orthorhombic ordered LaMg0.25Zn0.75 in Pmmm, #47 was studied in r2SCAN, where its La 5d electron count per atom (filled states) equals 2.7, its band center ε_5d − EF of occupied La states equals -1.42 eV, its La 4f electron count per atom (filled states) equals 0.1, its band center ε_4f − EF of occupied La states equals -0.85 eV, its Zn 3d electron count per atom (filled states) equals 9.9 and its band center ε_3d − EF of occupied Zn states equals -7.14 eV.

orthorhombic La2AuIn3 in Pmm2, #25 was studied in r2SCAN, where its La 5d electron count per atom (filled states) equals 2.1, its band center ε_5d − EF of occupied La states equals -2.11 eV, its La 4f electron count per atom (filled states) equals 0.1, its band center ε_4f − EF of occupied La states equals -1.48 eV, its Au 5d electron count per atom (filled states) equals 9.6 and its band center ε_5d − EF of occupied Au states equals -4.80 eV.

tetragonal Ti3Co2 in P4/mmm, #123 was studied in r2SCAN, where its Ti 3d electron count per atom (filled states) equals 3.0, its band center ε_3d − EF of occupied Ti states equals -1.88 eV, its Co 3d electron count per atom (filled states) equals 7.8 and its band center ε_3d − EF of occupied Co states equals -2.62 eV.

Hf2MnCo5B2 in P4/mbm was studied in r2SCAN, where its B 2p electron count per atom (filled states) equals 2.7 and its band center ε_2p − EF of occupied B states equals -4.39 eV.

Within r²SCAN+rVV10, Ba3GaO in Pnma is found to have an O 2p electron count per atom (filled states) of 5.3 and a band center ε_2p − EF of occupied O states of -3.49 eV.

cubic NiInSn in F-43m, #216 was studied in r2SCAN, where its Sn 5s electron count per atom (filled states) equals 1.3, its band center ε_5s − EF of occupied Sn states equals -7.67 eV, its Sn 5p electron count per atom (filled states) equals 2.7 and its band center ε_5p − EF of occupied Sn states equals -3.48 eV.

Within r²SCAN+rVV10, tetragonal SrBi3O4I3 in I4mm, #107 is found to have an I 5p electron count per atom (filled states) of 5.4 and a DOS-weighted average of E − E_VBM over occupied I 5p states of -2.20 eV.

monoclinic AgNb2Te4 in Pm, #6 was studied in r²SCAN+rVV10, where its Ag 4d electron count per atom (filled states) equals 9.9, its band center ε_4d − EF of occupied Ag states equals -4.31 eV, its Nb 4d electron count per atom (filled states) equals 4.3, its band center ε_4d − EF of occupied Nb states equals -2.09 eV, its Te 5s electron count per atom (filled states) equals 1.8 and its band center ε_5s − EF of occupied Te states equals -11.31 eV.

langasite-type Sr3Fe3NbSi2O14 was studied in r²SCAN+U, where its Fe 3d electron count per atom (filled states) equals 5.7, its DOS-weighted average of E − E_VBM over occupied Fe 3d states equals -5.18 eV, its Nb 4d electron count per atom (filled states) equals 2.5, its DOS-weighted average of E − E_VBM over occupied Nb 4d states equals -3.64 eV, its Si 3p electron count per atom (filled states) equals 0.9 and its DOS-weighted average of E − E_VBM over occupied Si 3p states equals -3.82 eV.

Within r2SCAN, NbNi5Cu2 in I4/mmm is found to have a Nb 4d electron count per atom (filled states) of 4.4, a band center ε_4d − EF of occupied Nb states of -3.49 eV, a Ni 3d electron count per atom (filled states) of 8.9, a band center ε_3d − EF of occupied Ni states of -2.00 eV, a Cu 3d electron count per atom (filled states) of 9.8 and a band center ε_3d − EF of occupied Cu states of -2.88 eV.

Within r2SCAN, tetragonal MgTiRhIn in P4mm, #99 is found to have a Ti 3d electron count per atom (filled states) of 2.8, a band center ε_3d − EF of occupied Ti states of -2.18 eV, a Rh 4d electron count per atom (filled states) of 8.5, a band center ε_4d − EF of occupied Rh states of -3.16 eV, an In 5s electron count per atom (filled states) of 1.2 and a band center ε_5s − EF of occupied In states of -6.14 eV.

Within r2SCAN, orthorhombic LaMnSe3 in Pnma, #62 is found to have a La 5d electron count per atom (filled states) of 1.8, a La 4f electron count per atom (filled states) of 0.2, a band center ε_4f − EF of occupied La states of -2.02 eV, a Mn 3d electron count per atom (filled states) of 5.3, a band center ε_3d − EF of occupied Mn states of -3.44 eV and a Se 4p electron count per atom (filled states) of 4.6.

Within r²SCAN+rVV10, K5H4Br in R-3m is found to have a K 3p electron count per atom (filled states) of 6.0, a DOS-weighted average of E − E_VBM over occupied K 3p states of -12.78 eV, a H 1s electron count per atom (filled states) of 1.6, a DOS-weighted average of E − E_VBM over occupied H 1s states of -0.24 eV, a Br 4p electron count per atom (filled states) of 5.8 and a DOS-weighted average of E − E_VBM over occupied Br 4p states of -1.71 eV.

cubic Cs2RbVBr6 in Fm-3m, #225 was studied in r²SCAN+U+rVV10, where its Cs 5p electron count per atom (filled states) equals 6.0, its DOS-weighted average of E − E_VBM over occupied Cs 5p states equals -7.17 eV, its Rb 4p electron count per atom (filled states) equals 6.0, its DOS-weighted average of E − E_VBM over occupied Rb 4p states equals -9.49 eV, its V 3d electron count per atom (filled states) equals 3.4 and its DOS-weighted average of E − E_VBM over occupied V 3d states equals -1.60 eV.

Within r2SCAN, hexagonal Ta2AuC in P6_3/mmc, #194 is found to have a Ta 5d electron count per atom (filled states) of 3.9, a band center ε_5d − EF of occupied Ta states of -3.52 eV, an Au 5d electron count per atom (filled states) of 9.5, a band center ε_5d − EF of occupied Au states of -4.98 eV, a C 2p electron count per atom (filled states) of 3.3 and a band center ε_2p − EF of occupied C states of -5.19 eV.

tetragonal Ca2RhCu3Ge4 in P-4m2, #115 was studied in r2SCAN, where its Rh 4d electron count per atom (filled states) equals 8.5, its band center ε_4d − EF of occupied Rh states equals -2.83 eV, its Cu 3d electron count per atom (filled states) equals 9.7, its band center ε_3d − EF of occupied Cu states equals -3.61 eV, its Ge 4s electron count per atom (filled states) equals 1.6 and its band center ε_4s − EF of occupied Ge states equals -8.83 eV.

Within r²SCAN+rVV10, monoclinic BiIn2CrS6 in P2_1/m, #11 is found to have a Cr 3d electron count per atom (filled states) of 4.7, a band center ε_3d − EF of occupied Cr states of -2.73 eV, a S 3p electron count per atom (filled states) of 4.6 and a band center ε_3p − EF of occupied S states of -3.24 eV.

rhombohedral TlGdSe2 in R-3m, #166 was studied in r²SCAN+rVV10, where its Tl 6s electron count per atom (filled states) equals 1.9, its DOS-weighted average of E − E_VBM over occupied Tl 6s states equals -4.84 eV, its Tl 6p electron count per atom (filled states) equals 0.9, its Gd 5d electron count per atom (filled states) equals 1.8, its Gd 4f electron count per atom (filled states) equals 7.1 and its DOS-weighted average of E − E_VBM over occupied Gd 4f states equals -5.26 eV.

tetragonal LaCoNiGe2 in I-4m2, #119 was studied in r2SCAN, where its Ni 3d electron count per atom (filled states) equals 8.9, its band center ε_3d − EF of occupied Ni states equals -2.05 eV, its Ge 4s electron count per atom (filled states) equals 1.4, its band center ε_4s − EF of occupied Ge states equals -9.02 eV, its Ge 4p electron count per atom (filled states) equals 3.1 and its band center ε_4p − EF of occupied Ge states equals -3.17 eV.

Within r2SCAN, cubic La3Pd4Al4 in I-43m, #217 is found to have an Al 3p electron count per atom (filled states) of 2.1 and a band center ε_3p − EF of occupied Al states of -2.79 eV.

Within r2SCAN, rhombohedral FeCu4 in R-3m, #166 is found to have a Fe 3d electron count per atom (filled states) of 6.7, a band center ε_3d − EF of occupied Fe states of -2.82 eV, a Cu 3d electron count per atom (filled states) of 9.8 and a band center ε_3d − EF of occupied Cu states of -3.05 eV.

Within r²SCAN+rVV10, orthorhombic Ba3GeAs4 in Pnma, #62 is found to have a Ba 5p electron count per atom (filled states) of 6.0, a DOS-weighted average of E − E_VBM over occupied Ba 5p states of -13.15 eV, a Ge 4s electron count per atom (filled states) of 1.4, a DOS-weighted average of E − E_VBM over occupied Ge 4s states of -8.95 eV, a Ge 4p electron count per atom (filled states) of 2.5 and an As 4s electron count per atom (filled states) of 1.7.

monoclinic TaIrTe4 in Cm, #8 was studied in r²SCAN+rVV10, where its Te 5p electron count per atom (filled states) equals 4.1 and its band center ε_5p − EF of occupied Te states equals -3.52 eV.

Within r2SCAN, tetragonal TiNiPdPt in I-4m2, #119 is found to have a Ti 3d electron count per atom (filled states) of 2.8, a band center ε_3d − EF of occupied Ti states of -2.51 eV, a Ni 3d electron count per atom (filled states) of 8.8, a band center ε_3d − EF of occupied Ni states of -1.48 eV, a Pd 4d electron count per atom (filled states) of 9.2 and a band center ε_4d − EF of occupied Pd states of -3.47 eV.